Computed values

With HSE06, on the structure from r2SCAN+U, we obtain for Cu(IO$_{3}$)$_{2}$ (copper(II) iodate) (P2$_{1}$) an ε$_{∞}$ (HSE06) of 3.90. With HSE06, on the structure from r2SCAN, we obtain for Ag$_{2}$HgSiSe$_{4}$ (I$\bar{4}$) an ε$_{∞}$ (HSE06) of 7.35. With HSE06, on the structure from r2SCAN+U, we obtain for Fe$_{2}$O(PO$_{4}$) (C2/c) an ε$_{∞}$ (HSE06) of 7.68. Calculations on layered lithium niobite with HSE06, on the structure from r2SCANh yield an ε$_{∞}$ (HSE06) of 8.12. With HSE06, on the structure from r2SCAN, we obtain for HfSi$_{2}$O$_{6}$ (C2/c) an ε$_{∞}$ (HSE06) of 2.80. With HSE06, on the structure from r2SCAN, we obtain for CsCuO (Cmcm) an ε$_{∞}$ (HSE06) of 3.28. Calculations on DyAlCO (R-3m) with HSE06, on the structure from r2SCAN+rVV10 yield an ε$_{∞}$ (HSE06) of 7.08. Calculations on SrSn2O3 (Pnma) with HSE06, on the structure from r2SCAN+rVV10 yield an ε$_{∞}$ (HSE06) of 4.92. With HSE06, on the structure from r2SCAN+rVV10, we obtain for monoclinic sodium antimony disulfide (C2/c) an ε$_{∞}$ (HSE06) of 6.96. With HSE06, on the structure from r2SCANh, we obtain for Sm$_{3}$AuO$_{6}$ (P$\bar{1}$) an ε$_{∞}$ (HSE06) of 4.39. With HSE06, on the structure from r2SCAN, we obtain for ScO$_{2}$ (scandium dioxide) (C2/m) an ε$_{∞}$ (HSE06) of 4.09. Calculations on SrTi$_{2}$O$_{5}$ (Cmcm) with HSE06, on the structure from r2SCAN yield an ε$_{∞}$ (HSE06) of 4.71. With HSE06, on the structure from r2SCANh, we obtain for titanium dioxide-II an ε$_{∞}$ (HSE06) of 5.91. In experiments on TiO2 (rutile, P42/mnm), the electronic permittivity is 7 (single crystal, direction not clearly stated). With HSE06, on the structure from r2SCANh, we obtain for chalcopyrite CuBSe$_{2}$ an ε$_{∞}$ (HSE06) of 7.78. With HSE06, on the structure from r2SCAN, we obtain for rhombohedral BaTiO3 (R3m) an ε$_{∞}$ (HSE06) of 4.85. In experiments on BaTiO3 (P4mm), the electronic permittivity is 5.76 (square of refractive index). Calculations on CuV2O6 (P-1) with HSE06, on the structure from r2SCAN yield an ε$_{∞}$ (HSE06) of 4.49.